First-principles data

- BaAg3Cd2 (space group P6/mmm): r²SCAN, with independent particles film's extinction coefficient k at 248 nm 1.54, film's refractive index n at 248 nm 1.32
- ThCr2Si2 (space group I4/mmm): r²SCAN, with independent particles film's extinction coefficient k at 248 nm 2.31, film's refractive index n at 248 nm 2.10
- SbTeSe3 (space group P21/m): r²SCAN+rVV10, with independent particles film's extinction coefficient k at 248 nm 2.17, film's refractive index n at 248 nm 1.46
- AlTi4Se8 (space group F-43m): r²SCAN, with independent particles film's extinction coefficient k at 248 nm 2.03, film's refractive index n at 248 nm 2.12
- SnSi3Te4 (space group R3m): r²SCAN+rVV10 with the gap of HSE06, with independent particles film's extinction coefficient k at 248 nm 2.30, film's refractive index n at 248 nm 1.31
- MnPd12Bi3 (space group P4/mmm): r²SCAN, with independent particles film's extinction coefficient k at 248 nm 2.05, film's refractive index n at 248 nm 1.62
- Ta2MnAl3 (space group R-3m): r²SCAN, with independent particles film's extinction coefficient k at 248 nm 2.13, film's refractive index n at 248 nm 2.14
- ThIr3B2 (space group P6/mmm): r²SCAN, with independent particles film's extinction coefficient k at 248 nm 2.11, film's refractive index n at 248 nm 2.34
- Ca2Rh3Bi5 (space group Cmc21): r²SCAN, with independent particles film's extinction coefficient k at 248 nm 2.44, film's refractive index n at 248 nm 1.84
- YNiZn (space group P-62m): r²SCAN, with independent particles film's extinction coefficient k at 248 nm 2.03, film's refractive index n at 248 nm 1.37
- NiPtF6 (space group R-3): r²SCAN with the gap of HSE06, with independent particles film's extinction coefficient k at 248 nm 0.56, film's refractive index n at 248 nm 2.20
- LiSr3Tl (space group Pmmn): r²SCAN, with independent particles film's extinction coefficient k at 248 nm 1.27, film's refractive index n at 248 nm 1.04
- Mn3Fe3Ga2 (space group Pmmm): r²SCAN, with independent particles film's extinction coefficient k at 248 nm 1.95, film's refractive index n at 248 nm 1.89
- anti-CdI2-type ditantalum carbide: r²SCAN+D4, with independent particles film's extinction coefficient k at 248 nm 2.31, film's refractive index n at 248 nm 2.61
- TiVO4 (space group Amm2): r²SCAN+U with the gap of HSE06, with independent particles film's extinction coefficient k at 248 nm 1.15, film's refractive index n at 248 nm 3.16
- Ba2AuCd5 (space group Amm2): r²SCAN, with independent particles film's extinction coefficient k at 248 nm 1.85, film's refractive index n at 248 nm 0.94
- MgZr2Ga2 (space group P4/mbm): r²SCAN, with independent particles film's extinction coefficient k at 248 nm 2.18, film's refractive index n at 248 nm 2.30
- Lu2PdSi3 (space group Pmm2): r²SCAN, with independent particles film's extinction coefficient k at 248 nm 2.40, film's refractive index n at 248 nm 1.95
- ZrV3O9 (space group Cc): r²SCAN+U with the gap of HSE06, with independent particles film's extinction coefficient k at 248 nm 0.76, film's refractive index n at 248 nm 2.74
- TmCu4Ag (space group F-43m): r²SCAN, with independent particles film's extinction coefficient k at 248 nm 1.95, film's refractive index n at 248 nm 1.45
- La4N3H (space group Cmmm): r²SCAN, with independent particles film's extinction coefficient k at 248 nm 1.42, film's refractive index n at 248 nm 2.38
- Sc6IrZnO (space group F-43m): r²SCAN, with independent particles film's extinction coefficient k at 248 nm 2.23, film's refractive index n at 248 nm 1.86
- CoNi3Ga (space group R-3m): r²SCAN, with independent particles film's extinction coefficient k at 248 nm 1.74, film's refractive index n at 248 nm 2.02
- PbTaS2 (space group P63/mmc): r²SCAN, with independent particles film's extinction coefficient k at 248 nm 1.49, film's refractive index n at 248 nm 2.66